Calculated properties

| crystal | symmetry | system | method | remark | result |
|---|---|---|---|---|---|
| rhombohedral Ge5Si3 | R3m | +3% biaxial strain in the (0001) plane | GFN1-xTB (tight binding) | - | strain energy per atom 18.30 meV atom⁻¹; average in-plane stress (tensile positive) 3.904 GPa |
| monoclinic Nb4TiCN4 | C2/m | +3% uniaxial strain along [100] | PET-OMat-S (machine-learned potential) | - | strain energy per atom 7.812 meV atom⁻¹; stress along the uniaxial loading direction (positive for tension) 7.723 GPa |
| rhombohedral Hf2InLiO6 | R3 | +1% uniaxial strain along [0001] | DFT (PBEsol) | - | strain energy per atom 0.450 meV atom⁻¹; stress along the uniaxial loading direction (positive for tension) 1.484 GPa |
| tetragonal AlCoRuNb | P4mm | -2.4% biaxial strain in the (001) plane | DFT (PBE) | doubtful | strain energy per atom 15.75 meV atom⁻¹ |
| rhombohedral BiSbSe2Te | R3m | +1.2% biaxial strain in the (0001) plane | DFT-LDA | - | strain energy per atom 2.117 meV atom⁻¹; average in-plane stress (tensile positive) 0.992 GPa |
| tetragonal ZrHf2Sr3O9 | P4/mmm | +1.5% biaxial strain in the (001) plane | DFT (r2SCAN) | - | strain energy per atom 7.336 meV atom⁻¹; average in-plane stress (tensile positive) 5.671 GPa |
| InGaN2 | P-4m2 | +4.5% uniaxial strain along [001] | GFN1-xTB (tight binding) | - | strain energy per atom 6.445 meV atom⁻¹; stress along the uniaxial loading direction (positive for tension) 3.197 GPa |
| rhombohedral NbTa2N3 | R32 | -0.8% biaxial strain in the (10-10) plane | DFT (PBEsol) | - | strain energy per atom 3.530 meV atom⁻¹; average in-plane stress (tensile positive) -6.626 GPa |
| WSSe | - | sheet, -2.4% biaxial strain in its plane | WC | - | strain energy per atom 19.34 meV atom⁻¹; mean in-plane 2D stress (positive = tensile) -4.458 N/m |
| trigonal MoTiCN | P3m1 | -1% uniaxial strain along [0001] | SevenNet-l3i5 (machine-learned potential) | - | strain energy per atom 1.589 meV atom⁻¹; stress along the uniaxial loading direction (positive for tension) -4.883 GPa |
| B1 lanthanum monoarsenide | - | -2.4% biaxial strain in the (001) plane | DFT (PBE) | - | strain energy per atom 19.58 meV atom⁻¹; average in-plane stress (tensile positive) -4.642 GPa |
| rhombohedral SnCdMgGeO6 | R3 | +3% biaxial strain in the (0001) plane | PET-OMat-S (machine-learned potential) | - | strain energy per atom 20.44 meV atom⁻¹; average in-plane stress (tensile positive) 9.236 GPa |